Q: What does HISS give for Pt₅AgSe [P4/mmm]?
A: The calculated bandgap energy is 0.00 eV.